formula, space group, case, functional, remark, result, experiment
Y2HfIr3, "P4/mmm, #123", "neutral iridium vacancy (12-fold site), 24-atom supercell", DFT (r2SCAN), -, average outward displacement of the defect's nearest neighbors -0.001 angstrom; displacement d_max of the most displaced host atom 0.045 angstrom, -
MnHfAs2O8, "I-4m2, #119", "neutral manganese-on-arsenic antisite (site 2 of 2), 36-atom supercell", r²SCAN+rVV10, not the ground state, cell spin magnetic moment 17 Bohr magnetons; maximum atom-resolved spin moment 4.420 Bohr magnetons, -
CrGe2(001) surface, "Pnma, #62", thickness t = 16.3 Å, DFT (PBEsol), -, mean nearest-neighbour distance 2.479 angstrom; geometric slab thickness excluding atomic radii 14.78 angstrom; separation of the closest pair of atoms 2.436 angstrom, -
enargite-type Cu3SbS4, -, "copper-site scandium (site 2 of 2), substitution level 1/12", r²SCAN-L, -, electronic density of states near the Fermi level (within about 0.4 eV) 0.353 states/eV per atom, -
Ni2Se3(0001) surface, "R-3c, #167", thickness t = 13.0 Å, DFT (PBEsol), -, electronic density of states near the Fermi level (within about 0.4 eV) 0.600 states/eV per atom, -
Pd5Au2Zn2, C2/m, "(001) surface, 11.3 Å film", hybrid DFT (HSE06), -, work function 5.00 eV, -
Ba3CaRu2O9, P-3m1, -, hybrid DFT (HSE06), -, electronic density of states near the Fermi level (within about 0.4 eV) 0.457 states/eV per atom, -
ScNi2Zn, "P4/mmm, #123", "neutral nickel vacancy, 32-atom supercell", HSE12, -, electronic density of states near the Fermi level (within about 0.4 eV) 0.240 states/eV per atom, -
TiVO3(010) surface, "P2_1/m, #11", thickness t = 10.1 Å, DFT (r2SCAN), doubtful, E_vac − E_CBM 3.40 eV, -
UNi5, F-43m, "Cu substituting for Ni (16-fold site), 1 in 20", DFT (PBEsol), -, "length of lattice vector a 6.683 angstrom; ⟨dNN⟩ (dopant site, 16-fold coordination) 2.807 angstrom; atomic volume change ΔΩ/Ω0 0.505 %", -
GeSiO4, Cmmm, "(010) surface, 15.3 Å film", DFT (r2SCAN), -, VBM depth below vacuum 8.02 eV, -
magnesium orthovanadate (Mg3V2O8), "Cmce, #64", "vanadium-site germanium, substitution level 1/4", hybrid DFT (HSE06), -, calculated largest energy gap near the Fermi level 3.600 eV; calculated HOMO-LUMO gap 0.228 eV; cell spin magnetic moment 1 Bohr magnetons; maximum atom-resolved spin moment 0.359 Bohr magnetons, "undoped Mg3V2O8 (Cmce): optical gap 3.85 eV (fundamental absorption boundary, optical absorption)"
Ni2SeS3, -, "neutral Se vacancy in a sheet, 36-atom cell, from the pure elements", optB86b-vdW, doubtful: it includes the strain energy of another functional's geometry, energy of formation 0.42 eV, -
Mg2Al2S2Se3, "P-3m1, #164", "2D sheet, layer count 2", r²SCAN+rVV10, -, E_vac − E_CBM 3.01 eV, -
B1 calcium oxide, -, "oxygen-site arsenic, substitution level 1/16", MACE-MPA-0 (machine-learned potential), -, energy of substitution 7.33 eV, -
Nb2WSe4S2, "Cm, #8", -, rVV10, -, E_form -0.75 eV/atom, -
Rb2NaCuF6, Fm-3m, -, WC, -, maximum atom-resolved spin moment 1.057 Bohr magnetons, -
Ga5As4Sb, "I-4m2, #119", "neutral copper in an interstitial position, 30-atom supercell", hybrid DFT (HSE06), -, calculated largest energy gap near the Fermi level 0.934 eV; calculated HOMO-LUMO gap 0.000 eV, -
TlCdF2Cl, "P4mm, #99", "neutral hydrogen in an interstitial position, 30-atom supercell", r²SCAN+rVV10, -, displacement d_max of the most displaced host atom 1.409 angstrom, -
LaCuIn(10-10) surface, "P-62m, #189", thickness t = 12.9 Å, MACE-MPA-0 (machine-learned potential), -, E_surf 0.89 J m-2, -
MgFeF4, C2/c, "(001) surface, 7.1 Å film", hybrid DFT (HSE06), -, VBM depth below vacuum 6.44 eV, -
Y2ZnGa3, "P3m1, #156", "neutral gallium vacancy (site 1 of 3), 24-atom supercell", HISS, -, electronic density of states near the Fermi level (within about 0.4 eV) 0.365 states/eV per atom, -
Ba2ThAg2Se5(100) surface, "C2/m, #12", thickness t = 6.3 Å, hybrid DFT (HSE06), -, VBM depth below vacuum 4.23 eV, -
Ti3AlN2 MAX phase, -, "titanium-site bismuth (6-fold site), substitution level 1/24", DFT (r2SCAN), -, electronic density of states near the Fermi level (within about 0.4 eV) 0.466 states/eV per atom, -